Relaxed structures from a DFT study of Hf on Si's site near the interface of HfO2 on Si(001)

They can include metastable forms and reference structures, such as a clean host or a free molecule. Learned potentials proposed many of the starting structures, and made any amorphous part.

A periodic cell (H4Hf40O90Si103, charge -2), relaxed in r2SCAN:
237
Lattice="10.8885 0 0 0 10.8885 0 -0.3885 -0.5417 31.6355" pbc="T T T"
Si 7.452 8.139 0.104
O 1.235 4.152 0.277
Si 5.293 10.588 0.341
Si 10.875 10.846 0.422
Si 2.468 3.091 0.549
O 0.697 9.218 0.602
Si -0.004 5.14 0.707
Si 7.437 3.031 0.757
Si 5.851 4.85 0.759
Si 2.074 8.225 0.823
Hf 9.623 8.848 1.395
Si 1.333 1.354 1.741
Si 6.564 1.125 1.813
Si 3.833 9.422 1.829
Si 9.311 3.919 1.918
Si 6.698 6.713 1.917
Si 4.021 4.019 1.992
Si 1.086 6.625 2.173
Si 8.124 10.545 2.93
Si 10.725 2.524 3.19
Si 5.225 8.021 3.2
Si 2.553 10.826 3.213
Si 5.245 2.488 3.267
Si 2.61 5.306 3.35
Si 8.06 5.36 3.307
Si 10.649 7.964 3.57
Si 9.315 1.104 4.459
Si 6.673 9.415 4.474
Si 1.185 3.9 4.6
Si 6.643 3.925 4.573
Si 1.222 9.432 4.636
Si 3.9 1.2 4.671
Si 3.924 6.708 4.663
Si 9.347 6.574 4.83
Si 8.034 2.542 5.879
Si 5.322 10.714 5.928
Si 10.685 10.763 5.935
Si 2.54 2.576 5.99
Si 5.292 5.295 5.957
Si 2.577 8.068 5.999
Si 7.939 8.056 5.961
Si 10.766 5.223 6.055
Si 1.158 1.223 7.321
Si 6.657 1.221 7.291
Si 9.365 3.873 7.332
Si 3.912 3.959 7.334
Si 6.628 6.679 7.328
Si 3.959 9.4 7.334
Si 9.337 9.398 7.316
Si 1.214 6.676 7.351
Si 2.561 -0.124 8.638
Si 8.028 5.309 8.629
Si 7.999 -0.125 8.689
Si 5.294 2.588 8.661
Si 10.722 2.574 8.71
Si 2.574 5.327 8.714
Si 5.275 8.029 8.696
Si 10.707 8.04 8.674
Si 3.893 1.236 10.016
Si 6.661 3.991 9.995
Si 9.359 6.658 10.036
Si 1.213 9.412 10.007
Si 9.362 1.239 10.06
Si 1.187 3.96 10.063
Si 3.937 6.687 10.079
Si 6.619 9.404 10.052
Si -0.119 -0.102 11.363
Si 5.234 -0.112 11.386
Si 2.56 2.595 11.404
Si 8.024 2.671 11.36
Si 5.317 5.312 11.395
Si 10.734 5.339 11.42
Si 7.968 8.004 11.372
Si 2.564 8.072 11.385
Si 6.579 1.36 12.638
Si 9.366 9.41 12.61
Si 3.947 3.954 12.739
Si 1.206 1.249 12.803
Si 9.372 3.994 12.805
Si 1.251 6.698 12.752
Si 6.637 6.656 12.816
Si 3.886 9.42 12.801
Si 7.996 -0.022 13.789
Si 10.704 8.087 13.968
Si 5.281 2.636 14.139
Si 2.663 5.346 14.089
Si 5.234 8.024 14.138
Si 2.553 -0.088 14.202
Si -0.11 2.664 14.163
Si 8.01 5.313 14.209
Si 6.685 9.553 15.148
Si 9.239 1.265 15.279
Si 9.472 6.725 15.415
Si 1.121 9.375 15.441
Si 1.317 4.049 15.514
Si 3.966 1.263 15.575
Si 6.599 3.978 15.609
Si 3.93 6.666 15.63
Si 8.129 8.318 16.422
Si 10.329 10.571 16.548
Si 1.993 7.566 16.643
Si 5.567 -0.041 16.734
Si 0.344 5.833 16.694
Si 7.698 2.251 16.761
Si 2.92 2.941 16.88
Si 5.151 5.173 17.097
O 9.184 9.462 17.212
O 6.656 1.069 17.33
O 7.005 7.626 17.34
O 4.043 3.985 17.6
H 8.415 2.792 17.944
O 10.575 0.429 18.011
O 5.011 9.879 17.965
H 2.183 7.982 18.052
O -0.024 5.412 18.217
O 2.339 2.337 18.29
O 5.727 5.755 18.526
Hf 5.962 8.026 18.994
Hf 9.193 10.271 19.297
Hf 0.963 1.43 19.441
O 7.683 9.026 19.397
O 1.662 10.334 19.543
O 3.901 7.937 19.569
Hf 3.672 10.046 19.697
O 10.551 2.876 19.772
O 8.059 0.948 19.887
O 4.306 1.115 19.91
O 8.571 6.198 19.854
O 5.948 3.056 20.035
Hf 10.101 4.902 19.956
Hf 3.905 3.223 20.148
O 10.083 8.799 20.313
Hf 6.81 5.005 20.427
O 2.458 4.617 20.453
O 8.48 3.817 20.626
O 5.475 9.801 20.625
O 6.497 7.169 20.722
O 10.462 0.425 20.778
Hf 6.219 0.982 20.777
O 2.059 2.03 21.046
O 4.795 5.117 21.033
Hf 3.327 6.679 21.122
Hf 8.349 7.903 21.166
Hf 9.187 2.061 21.37
O 0.33 5.35 21.531
Hf 0.845 9.647 21.471
O 1.508 7.712 21.559
O 2.942 10.131 21.634
O 7.633 9.957 21.875
O 7.299 2.009 22.201
O 4.019 2.952 22.204
Hf 1.648 3.881 22.258
O 4.418 7.73 22.304
O 9.134 6.423 22.426
O -0.25 2.903 22.536
O 6.895 4.985 22.48
O 5.218 0.55 22.634
Hf 3.179 0.957 22.716
Hf 5.684 9.202 22.722
O 3.013 5.5 22.914
O 10.194 8.817 22.873
Hf 0.161 6.844 22.992
O 1.061 -0.146 23.239
Hf 4.992 4.591 23.196
O 7.396 8.027 23.225
O 9.202 0.848 23.423
O 2.02 2.358 23.662
Hf 8.606 9.824 23.718
Hf 7.844 6.06 24.009
Hf 0.192 1.58 24.082
Hf 6.816 1.581 24.14
O 0.851 5.127 24.059
O 1.645 7.823 24.312
O 5.932 3.319 24.413
O 6.68 10.454 24.398
O 3.277 -0.092 24.493
O 5.741 6.069 24.458
O 4.923 8.729 24.684
Hf 2.6 6.077 24.947
O 9.952 6.747 24.85
O 3.69 4.364 25.089
Hf 1.636 9.682 25.224
O 8.549 4.516 25.272
O 0.233 2.972 25.524
O 5.188 1.423 25.67
O 8.82 9.716 25.723
O 0.717 0.515 25.775
O 7.996 1.631 25.817
Hf 10.54 4.925 25.796
O 7.666 7.165 25.782
Hf 4.74 10.383 25.887
Hf 5.674 7.368 25.981
Hf 4.47 3.137 26.414
O 3.682 6.948 26.43
O 1.441 5.776 26.571
Hf 9.407 7.865 26.569
O 0.327 8.837 26.659
O 3.011 9.597 26.748
Hf 7.856 3.389 26.962
O 6.026 4.289 26.984
O 6.169 9.275 27.006
Hf 0.53 1.967 27.341
O 2.554 2.828 27.308
Hf 8.014 -0.052 27.351
O 9.858 3.536 27.406
O 9.923 6.125 27.554
O 9.82 0.645 27.844
O 6.102 6.83 27.924
O 4.513 0.343 27.956
O 7.137 1.77 28.109
Hf 2.502 6.822 28.151
O 8.947 9.01 28.232
O 1.474 0.357 28.437
Hf -0.054 9.851 28.612
O 4.737 2.964 28.716
O 3.804 5.382 28.667
O 7.898 4.418 28.819
Hf 3.064 10.062 28.795
Hf 5.992 5.111 29.012
O 4.129 8.31 28.99
O 1.575 8.592 28.994
O 0.641 3.091 29.096
Hf 10.264 4.762 29.065
Hf 6.1 8.504 29.065
O 6.876 -0.453 29.169
Hf 2.644 3.699 29.16
O 1.337 5.49 29.2
Hf 5.64 1.227 29.307
O 6.809 6.885 30.245
O -0.346 -0.419 30.453
O 4.328 -0.14 30.558
O 2.828 2.45 30.735
O 5.243 4.631 30.821
H 7.249 2.214 30.889
O 9.875 5.208 30.968
H 2.094 7.173 31.127
O 5.874 8.828 31.329

A periodic cell (H4Hf40O90Si103, charge -2), relaxed in r2SCAN:
237
Lattice="10.8885 0 0 0 10.8885 0 -0.3885 -0.5417 31.6355" pbc="T T T"
O 1.237 9.292 0.145
O 1.076 4.207 0.159
Si 10.781 10.267 0.376
Si 5.466 10.663 0.359
Si 2.298 3.108 0.552
Si 2.324 8.199 0.685
Si 7.39 3.192 0.775
Si 5.883 5.103 0.783
Si 10.852 5.243 0.778
Hf 8.333 9.195 1.167
Si 1.12 1.247 1.614
Si 3.954 9.463 1.797
Si 6.499 1.323 1.877
Si 3.931 4.176 1.906
Si 6.936 6.907 1.946
Si 9.268 4.009 1.953
Si 1.094 6.801 2.077
Si 10.387 8.22 3.046
Si 2.518 -0.013 3.094
Si 10.722 2.578 3.138
Si 8.009 -0.023 3.177
Si 5.29 8.092 3.198
Si 5.125 2.66 3.257
Si 2.553 5.45 3.31
Si 8.023 5.419 3.374
Si 1.052 9.474 4.412
Si 1.155 4.006 4.546
Si 6.609 9.53 4.537
Si 3.808 1.281 4.6
Si 9.322 1.329 4.567
Si 6.564 4.023 4.587
Si 3.88 6.835 4.631
Si 9.399 6.802 4.643
Si 5.218 -0.058 5.928
Si 10.68 -0.055 5.892
Si 2.488 2.67 5.948
Si 7.952 2.677 5.934
Si 10.721 5.386 5.949
Si 2.436 8.176 5.885
Si 7.958 8.152 5.917
Si 5.224 5.417 5.952
Si 1.122 1.311 7.288
Si 6.591 1.303 7.297
Si 3.864 4.042 7.308
Si 9.32 4.047 7.284
Si 1.171 6.769 7.31
Si 6.606 6.794 7.284
Si 3.83 9.492 7.271
Si 9.321 9.491 7.295
Si 2.505 -0.032 8.636
Si 10.669 2.687 8.647
Si 7.977 5.433 8.627
Si 5.208 8.129 8.627
Si 7.961 -0.045 8.669
Si 5.241 2.679 8.661
Si 2.526 5.412 8.687
Si 10.674 8.125 8.662
Si 3.852 1.316 10.015
Si 9.328 1.336 10.019
Si 1.145 4.034 10.033
Si 6.626 4.077 9.982
Si 3.909 6.767 10.041
Si 9.325 6.757 10.034
Si 1.172 9.491 10.003
Si 6.564 9.477 10.014
Si 10.722 -0.017 11.348
Si 7.991 2.744 11.346
Si 5.2 -0.041 11.377
Si 2.513 2.673 11.397
Si 5.281 5.392 11.385
Si 10.699 5.405 11.406
Si 2.538 8.142 11.369
Si 7.912 8.085 11.363
Si 6.555 1.422 12.629
Si 9.323 9.487 12.598
Si 3.916 4.022 12.731
Si 1.227 6.756 12.735
Si 1.167 1.317 12.799
Si 9.347 4.053 12.797
Si 6.602 6.722 12.815
Si 3.863 9.479 12.792
Si 7.968 0.048 13.804
Si 10.671 8.139 13.945
Si 5.251 2.686 14.13
Si 2.636 5.406 14.096
Si 5.204 8.08 14.145
Si 2.524 -0.033 14.189
Si -0.141 2.726 14.173
Si 7.981 5.368 14.205
Si 6.67 9.595 15.15
Si 9.222 1.318 15.304
Si 9.466 6.761 15.407
Si 1.1 9.412 15.416
Si 1.307 4.089 15.526
Si 3.951 1.293 15.57
Si 6.579 4.015 15.601
Si 3.916 6.713 15.643
Si 8.117 8.346 16.411
Si 10.324 10.603 16.539
Si 1.974 7.619 16.645
Si 5.551 -0.019 16.744
Si 0.337 5.87 16.707
Si 7.665 2.288 16.779
Si 2.917 2.964 16.889
Si 5.146 5.198 17.1
O 9.177 9.49 17.202
O 6.623 1.106 17.346
O 7.002 7.646 17.334
O 4.038 4.012 17.6
O 10.609 0.416 18.016
H 8.364 2.842 17.968
H 2.166 8.064 18.046
O 5.016 9.88 17.972
O -0.017 5.418 18.227
O 2.368 2.326 18.302
O 5.75 5.752 18.533
Hf 5.99 7.999 19.016
Hf 9.244 10.222 19.295
Hf 1.008 1.39 19.45
O 7.73 8.98 19.412
O 3.925 7.887 19.586
O 1.693 10.293 19.551
Hf 3.699 9.996 19.7
O 10.595 2.838 19.79
O 8.102 0.891 19.88
O 4.342 1.063 19.932
O 8.595 6.153 19.859
O 5.986 3.011 20.03
Hf 10.132 4.861 19.963
Hf 3.949 3.169 20.18
O 10.127 8.744 20.313
Hf 6.842 4.962 20.427
O 2.498 4.564 20.486
O 8.516 3.774 20.64
O 5.508 9.737 20.626
O 6.529 7.131 20.739
O 10.504 0.376 20.781
Hf 6.262 0.908 20.766
O 4.833 5.061 21.049
O 2.104 1.975 21.062
Hf 3.368 6.62 21.141
Hf 8.39 7.852 21.172
Hf 9.233 2.011 21.369
O 0.361 5.284 21.545
Hf 0.884 9.585 21.477
O 1.546 7.648 21.582
O 2.982 10.071 21.639
O 7.648 9.896 21.894
O 7.338 1.946 22.175
O 4.078 2.881 22.232
Hf 1.682 3.812 22.275
O 4.447 7.674 22.334
O 9.163 6.368 22.431
O 6.926 4.967 22.48
O 5.275 0.48 22.648
O -0.207 2.826 22.56
Hf 3.226 0.878 22.741
Hf 5.718 9.131 22.755
O 3.069 5.424 22.942
O 10.223 8.749 22.868
Hf 0.19 6.776 23.004
O 1.114 -0.232 23.25
Hf 5.055 4.524 23.222
O 7.433 7.972 23.256
O 9.248 0.773 23.402
O 2.063 2.274 23.673
Hf 8.648 9.759 23.723
Hf 7.86 6.014 24.023
Hf 0.242 1.475 24.084
Hf 6.835 1.51 24.095
O 0.893 5.04 24.056
O 1.682 7.726 24.344
O 6.087 3.288 24.393
O 6.715 10.379 24.444
O 3.338 -0.206 24.505
O 5.746 6.013 24.506
O 4.98 8.642 24.744
O 9.973 6.657 24.848
Hf 2.652 5.976 24.955
O 3.729 4.239 25.129
O 8.589 4.427 25.214
Hf 1.726 9.569 25.285
O 0.298 2.851 25.542
O 5.178 1.394 25.601
O 8.909 9.605 25.712
O 0.771 0.387 25.786
O 8.046 1.53 25.763
Hf 10.558 4.797 25.759
O 7.682 7.049 25.849
Hf 4.834 10.326 25.908
Hf 5.695 7.298 26.078
Hf 4.436 3.02 26.489
O 3.666 6.866 26.475
O 1.448 5.634 26.555
Hf 9.452 7.775 26.577
O 0.407 8.676 26.721
O 3.122 9.518 26.796
Hf 7.833 3.294 26.853
O 6.006 4.214 26.96
O 6.275 9.231 27.047
Hf 8.051 -0.135 27.321
O 9.828 3.396 27.347
Hf 0.547 1.811 27.36
O 2.559 2.709 27.376
O 9.932 5.971 27.524
O 9.877 0.494 27.845
O 4.548 0.374 27.939
O 7.155 1.709 28.016
O 6.04 6.783 28.045
Hf 2.368 6.669 28.123
O 8.935 8.875 28.233
O 1.508 0.237 28.531
O 3.709 5.312 28.697
Hf 0.002 9.736 28.7
O 4.787 2.978 28.811
O 7.925 4.29 28.775
Hf 3.212 9.961 28.841
Hf 10.132 4.591 28.994
Hf 5.981 5.002 28.961
O 1.736 8.479 28.992
O 0.558 2.98 29.079
O 6.996 -0.438 29.163
Hf 2.554 3.641 29.195
O 1.198 5.38 29.201
Hf 6.46 8.463 29.228
Hf 5.703 1.198 29.304
O 4.494 8.495 29.279
O 7.465 6.751 30.068
O 10.274 10.261 30.455
O 4.48 -0.016 30.608
O 2.727 2.459 30.768
O 5.358 4.894 30.827
H 7.179 2.307 30.907
O 9.647 5.364 30.982
H 2.541 6.928 31.162
Si 8.564 6.716 31.282
O 6.34 9.106 31.471

A periodic cell (H4Hf40O90Si103, charge -1, net moment 1 μB), relaxed in r2SCAN:
237
Lattice="10.8885 0 0 0 10.8885 0 -0.3885 -0.5417 31.6355" pbc="T T T"
Si 7.478 8.182 0.087
O 1.235 4.143 0.283
Si 5.288 10.593 0.329
Si 10.843 10.833 0.407
Si 2.471 3.084 0.539
O 0.69 9.212 0.598
Si 7.442 3.035 0.746
Si -0.003 5.135 0.701
Si 5.865 4.865 0.753
Si 2.07 8.227 0.807
Hf 9.623 8.811 1.393
Si 1.323 1.344 1.724
Si 6.571 1.126 1.799
Si 3.831 9.421 1.816
Si 9.311 3.916 1.912
Si 6.729 6.73 1.905
Si 4.031 4.018 1.98
Si 1.099 6.616 2.161
Si 8.124 10.538 2.901
Si 10.728 2.518 3.181
Si 5.231 8.021 3.183
Si 2.548 10.823 3.2
Si 5.252 2.485 3.257
Si 2.617 5.298 3.341
Si 8.06 5.359 3.3
Si 10.671 7.945 3.574
Si 9.313 1.098 4.442
Si 6.676 9.417 4.455
Si 1.186 3.897 4.588
Si 6.648 3.919 4.562
Si 3.929 6.709 4.645
Si 1.228 9.429 4.628
Si 3.901 1.196 4.652
Si 9.35 6.567 4.821
Si 8.038 2.531 5.872
Si 5.294 5.294 5.944
Si 7.942 8.054 5.946
Si 5.323 10.709 5.916
Si 10.686 10.761 5.923
Si 2.541 2.572 5.975
Si 10.765 5.217 6.05
Si 2.579 8.068 5.99
Si 1.16 1.219 7.306
Si 6.654 1.219 7.28
Si 9.362 3.866 7.321
Si 3.911 3.956 7.318
Si 1.213 6.675 7.338
Si 6.63 6.679 7.311
Si 3.961 9.398 7.322
Si 9.339 9.395 7.303
Si 2.562 -0.126 8.629
Si 8.025 5.31 8.62
Si 7.998 -0.127 8.68
Si 5.293 2.587 8.653
Si 10.725 2.57 8.698
Si 2.573 5.324 8.706
Si 5.279 8.026 8.686
Si 10.707 8.039 8.668
Si 3.893 1.236 10.008
Si 9.365 1.237 10.047
Si 6.661 3.989 9.986
Si 9.357 6.659 10.025
Si 1.213 9.412 9.996
Si 6.619 9.399 10.042
Si 1.187 3.954 10.052
Si 3.939 6.685 10.066
Si -0.118 -0.102 11.363
Si 5.235 -0.115 11.385
Si 2.559 2.595 11.404
Si 8.026 2.667 11.356
Si 5.317 5.313 11.394
Si 10.73 5.334 11.415
Si 7.964 8.002 11.374
Si 2.565 8.073 11.379
Si 6.582 1.357 12.635
Si 9.364 9.411 12.606
Si 3.941 3.961 12.737
Si 1.24 6.705 12.739
Si 1.204 1.25 12.803
Si 9.368 3.99 12.802
Si 6.631 6.657 12.818
Si 3.886 9.418 12.799
Si 7.995 -0.022 13.81
Si 10.701 8.089 13.984
Si 5.282 2.639 14.144
Si 2.652 5.355 14.097
Si 5.231 8.025 14.148
Si 2.554 -0.09 14.209
Si -0.115 2.664 14.17
Si 8.006 5.311 14.218
Si 6.686 9.544 15.161
Si 9.245 1.265 15.295
Si 9.465 6.72 15.428
Si 1.31 4.047 15.516
Si 1.126 9.374 15.456
Si 3.966 1.264 15.574
Si 6.597 3.978 15.621
Si 3.922 6.674 15.638
Si 8.122 8.31 16.453
Si 10.328 10.567 16.576
Si 5.562 -0.041 16.748
Si 0.338 5.826 16.716
Si 1.988 7.566 16.67
Si 7.7 2.253 16.784
Si 2.912 2.935 16.886
Si 5.141 5.175 17.112
O 9.183 9.456 17.218
O 6.658 1.066 17.331
O 6.981 7.623 17.345
O 4.029 3.986 17.585
O 10.562 0.429 18.026
H 8.412 2.795 17.966
O 4.998 9.88 17.963
H 2.168 7.971 18.082
O -0.022 5.406 18.232
O 2.318 2.32 18.274
O 5.71 5.755 18.535
Hf 5.954 8.028 19.022
Hf 9.188 10.274 19.323
O 7.685 9.02 19.392
Hf 0.961 1.434 19.463
O 1.656 10.333 19.543
O 3.894 7.938 19.57
Hf 3.664 10.05 19.71
O 10.545 2.876 19.775
O 8.563 6.191 19.848
O 8.056 0.956 19.889
O 4.309 1.115 19.906
O 5.955 3.057 20.035
Hf 10.094 4.899 19.978
Hf 3.915 3.223 20.187
O 10.085 8.794 20.317
Hf 6.813 4.999 20.447
O 2.462 4.615 20.461
O 5.48 9.791 20.616
O 8.482 3.816 20.651
O 6.498 7.166 20.734
O 10.459 0.424 20.789
Hf 6.218 0.977 20.783
O 4.798 5.112 21.047
O 2.065 2.033 21.053
Hf 3.324 6.677 21.133
Hf 8.354 7.902 21.175
Hf 9.183 2.056 21.39
O 0.335 5.352 21.537
Hf 0.844 9.642 21.479
O 1.51 7.711 21.561
O 2.94 10.129 21.637
O 7.647 9.953 21.862
O 7.29 2.004 22.208
O 4.031 2.942 22.222
Hf 1.645 3.886 22.272
O 4.417 7.733 22.305
O 9.135 6.419 22.421
O -0.249 2.907 22.539
O 6.898 4.979 22.492
O 5.212 0.533 22.63
Hf 3.175 0.949 22.732
Hf 5.688 9.199 22.726
O 3.014 5.5 22.919
O 10.197 8.816 22.873
Hf 0.162 6.846 22.999
O 1.063 -0.142 23.239
Hf 4.994 4.594 23.214
O 7.404 8.031 23.225
O 9.205 0.853 23.417
O 2.02 2.36 23.667
Hf 8.609 9.828 23.721
Hf 7.849 6.061 24.016
Hf 0.192 1.582 24.089
O 0.852 5.128 24.061
Hf 6.816 1.583 24.153
O 1.643 7.824 24.313
O 5.935 3.324 24.432
O 6.689 10.455 24.388
O 3.272 -0.092 24.5
O 5.745 6.077 24.458
O 4.926 8.736 24.682
O 9.95 6.748 24.848
Hf 2.601 6.082 24.954
O 3.694 4.37 25.092
Hf 1.632 9.681 25.231
O 8.551 4.518 25.273
O 0.235 2.975 25.526
O 5.189 1.42 25.668
O 8.826 9.721 25.721
O 0.713 0.515 25.776
O 8.002 1.633 25.817
Hf 10.541 4.927 25.799
O 7.666 7.169 25.783
Hf 4.734 10.383 25.893
Hf 5.676 7.375 25.982
Hf 4.477 3.141 26.414
O 3.683 6.955 26.43
O 1.442 5.779 26.573
Hf 9.406 7.867 26.572
O 0.328 8.834 26.662
O 3.007 9.598 26.751
Hf 7.858 3.395 26.964
O 6.029 4.297 26.987
O 6.171 9.281 27.001
Hf 0.532 1.971 27.344
O 2.558 2.834 27.305
Hf 8.016 -0.047 27.351
O 9.86 3.54 27.407
O 9.924 6.128 27.552
O 9.82 0.651 27.844
O 6.102 6.837 27.922
O 4.51 0.347 27.955
O 7.134 1.775 28.104
Hf 2.505 6.83 28.154
O 8.946 9.016 28.23
O 1.474 0.362 28.435
Hf -0.055 9.855 28.607
O 4.738 2.971 28.713
O 3.807 5.39 28.668
O 7.901 4.423 28.819
Hf 3.06 10.067 28.798
Hf 5.998 5.122 29.009
O 4.126 8.316 28.987
O 1.574 8.599 28.999
O 0.646 3.096 29.096
Hf 10.269 4.766 29.062
Hf 6.099 8.512 29.061
O 6.874 -0.445 29.168
Hf 2.649 3.706 29.154
O 1.34 5.497 29.201
Hf 5.637 1.233 29.3
O 6.82 6.905 30.241
O -0.343 -0.413 30.446
O 4.317 -0.126 30.557
O 2.833 2.453 30.73
O 5.248 4.644 30.82
H 7.262 2.221 30.882
O 9.877 5.198 30.966
H 2.092 7.17 31.114
O 5.856 8.833 31.314

A periodic cell (H4Hf40O90Si103, charge -1, net moment 1 μB), relaxed in r2SCAN:
237
Lattice="10.8885 0 0 0 10.8885 0 -0.3885 -0.5417 31.6355" pbc="T T T"
O 1.084 4.21 0.162
O 1.25 9.294 0.153
Si 10.787 10.257 0.375
Si 5.475 10.675 0.356
Si 2.299 3.101 0.547
Si 2.337 8.197 0.683
Si 7.402 3.191 0.772
Si 5.895 5.099 0.777
Si 10.863 5.244 0.783
Hf 8.338 9.213 1.188
Si 1.119 1.244 1.611
Si 3.968 9.467 1.788
Si 6.505 1.331 1.881
Si 3.937 4.173 1.894
Si 6.951 6.894 1.937
Si 9.278 4.008 1.955
Si 1.103 6.806 2.078
Si 10.401 8.229 3.048
Si 2.526 -0.012 3.088
Si 10.734 2.581 3.137
Si 8.008 -0.004 3.191
Si 5.317 8.103 3.185
Si 5.134 2.67 3.256
Si 2.566 5.453 3.301
Si 8.038 5.421 3.377
Si 1.067 9.478 4.409
Si 1.166 4.011 4.54
Si 6.618 9.535 4.541
Si 3.817 1.286 4.59
Si 9.336 1.335 4.568
Si 6.575 4.027 4.585
Si 3.903 6.835 4.614
Si 9.41 6.809 4.642
Si 5.228 -0.051 5.923
Si 10.694 -0.052 5.887
Si 2.498 2.674 5.941
Si 7.964 2.683 5.931
Si 5.238 5.421 5.946
Si 10.733 5.393 5.943
Si 2.455 8.18 5.872
Si 7.968 8.155 5.916
Si 1.133 1.316 7.28
Si 6.602 1.308 7.29
Si 3.875 4.045 7.299
Si 9.332 4.053 7.276
Si 1.187 6.773 7.297
Si 6.614 6.797 7.277
Si 3.841 9.497 7.262
Si 9.332 9.496 7.287
Si 2.513 -0.027 8.626
Si 10.68 2.69 8.638
Si 7.985 5.434 8.617
Si 5.217 8.134 8.619
Si 10.688 8.127 8.649
Si 7.97 -0.042 8.661
Si 5.251 2.682 8.653
Si 2.537 5.414 8.677
Si 3.861 1.318 10.004
Si 9.338 1.339 10.008
Si 1.154 4.038 10.022
Si 6.636 4.079 9.973
Si 3.917 6.77 10.029
Si 9.333 6.758 10.02
Si 1.182 9.495 9.99
Si 6.574 9.48 10.004
Si 10.732 -0.014 11.34
Si 7.999 2.745 11.34
Si 5.21 -0.04 11.371
Si 2.52 2.675 11.389
Si 5.287 5.395 11.377
Si 10.703 5.407 11.397
Si 2.545 8.146 11.359
Si 7.92 8.086 11.355
Si 6.565 1.422 12.623
Si 9.33 9.49 12.588
Si 3.918 4.029 12.723
Si 1.226 6.764 12.721
Si 1.176 1.32 12.792
Si 9.35 4.055 12.79
Si 6.608 6.724 12.807
Si 3.869 9.48 12.783
Si 7.973 0.045 13.812
Si 10.675 8.143 13.953
Si 5.257 2.692 14.13
Si 2.634 5.412 14.098
Si 5.207 8.082 14.143
Si 2.532 -0.033 14.188
Si -0.138 2.726 14.17
Si 7.985 5.367 14.205
Si 6.676 9.588 15.155
Si 9.231 1.318 15.307
Si 9.465 6.758 15.413
Si 1.112 9.414 15.423
Si 1.307 4.086 15.523
Si 3.956 1.296 15.567
Si 6.586 4.016 15.606
Si 3.916 6.721 15.644
Si 8.116 8.34 16.431
Si 10.328 10.601 16.556
Si 0.337 5.863 16.72
Si 1.978 7.619 16.663
Si 5.551 -0.021 16.752
Si 7.674 2.288 16.792
Si 2.914 2.959 16.894
Si 5.143 5.2 17.109
O 9.181 9.485 17.204
O 6.63 1.103 17.341
O 6.989 7.646 17.337
O 4.032 4.014 17.586
O 10.602 0.419 18.024
H 8.371 2.836 17.983
O 5.009 9.881 17.97
H 2.155 8.053 18.068
O -0.009 5.417 18.237
O 2.359 2.317 18.294
O 5.74 5.752 18.538
Hf 5.984 7.997 19.034
Hf 9.242 10.222 19.307
O 7.728 8.978 19.412
Hf 1.007 1.392 19.463
O 1.686 10.29 19.55
O 3.918 7.882 19.587
Hf 3.691 9.994 19.707
O 10.59 2.838 19.792
O 8.1 0.892 19.88
O 4.344 1.057 19.933
O 8.589 6.149 19.854
O 5.988 3.01 20.029
Hf 10.126 4.859 19.976
Hf 3.955 3.163 20.207
O 10.126 8.739 20.313
Hf 6.84 4.955 20.439
O 2.497 4.556 20.492
O 5.504 9.724 20.624
O 8.515 3.773 20.655
O 6.527 7.126 20.746
O 10.5 0.373 20.786
Hf 6.262 0.892 20.77
O 2.105 1.97 21.07
O 4.831 5.054 21.058
Hf 3.359 6.613 21.147
Hf 8.39 7.849 21.176
Hf 9.227 2.007 21.38
Hf 0.879 9.579 21.481
O 0.361 5.282 21.55
O 1.542 7.644 21.585
O 2.976 10.067 21.64
O 7.641 9.899 21.892
O 7.328 1.94 22.175
O 4.082 2.87 22.246
Hf 1.676 3.809 22.284
O 4.44 7.668 22.336
O 9.158 6.362 22.427
O 6.921 4.964 22.488
O 5.269 0.465 22.649
O -0.209 2.823 22.563
Hf 3.22 0.868 22.751
Hf 5.712 9.121 22.762
O 3.063 5.419 22.947
O 10.213 8.745 22.864
Hf 0.183 6.773 23.008
Hf 5.051 4.522 23.234
O 1.109 -0.238 23.254
O 7.431 7.971 23.256
O 9.244 0.771 23.396
O 2.058 2.267 23.68
Hf 8.642 9.759 23.722
Hf 7.853 6.016 24.025
Hf 0.236 1.469 24.088
Hf 6.818 1.503 24.092
O 0.885 5.036 24.058
O 1.674 7.72 24.349
O 6.09 3.286 24.399
O 3.331 -0.225 24.506
O 5.738 6.009 24.514
O 6.707 10.37 24.451
O 9.961 6.657 24.847
O 4.977 8.627 24.752
Hf 2.644 5.971 24.961
O 3.716 4.228 25.128
O 8.579 4.427 25.206
Hf 1.717 9.562 25.289
O 0.285 2.848 25.545
O 5.155 1.385 25.583
O 8.909 9.607 25.709
O 0.761 0.382 25.79
O 8.035 1.526 25.755
Hf 10.545 4.794 25.758
O 7.671 7.045 25.855
Hf 4.831 10.314 25.906
Hf 5.684 7.286 26.094
Hf 4.409 3.001 26.485
O 3.654 6.854 26.488
O 1.432 5.628 26.555
Hf 9.44 7.775 26.577
O 0.403 8.665 26.729
Hf 7.811 3.295 26.832
O 3.117 9.51 26.8
O 5.976 4.204 26.939
O 6.266 9.221 27.055
Hf 8.045 -0.129 27.314
O 9.802 3.397 27.342
Hf 0.528 1.811 27.362
O 2.534 2.71 27.382
O 9.915 5.969 27.519
O 9.865 0.498 27.848
O 4.537 0.38 27.932
O 7.141 1.714 28.004
Hf 2.336 6.667 28.124
O 6.031 6.769 28.069
O 8.928 8.885 28.225
O 1.498 0.239 28.531
O 3.675 5.311 28.717
Hf -0.004 9.737 28.691
O 4.773 2.985 28.81
O 7.892 4.304 28.767
Hf 3.205 9.957 28.838
Hf 5.926 4.965 28.934
Hf 10.088 4.593 28.987
O 1.728 8.48 28.997
O 0.522 2.982 29.083
O 6.992 -0.428 29.159
Hf 2.51 3.644 29.196
O 1.162 5.382 29.201
Hf 6.465 8.473 29.223
Hf 5.693 1.198 29.294
O 4.498 8.514 29.297
O 7.567 6.86 30.07
O 10.264 10.238 30.454
O 4.487 0.003 30.616
O 2.719 2.454 30.76
O 5.401 4.918 30.827
H 7.196 2.305 30.908
O 9.647 5.376 31.001
H 2.546 6.922 31.161
Si 8.609 6.747 31.307
O 6.352 9.125 31.481
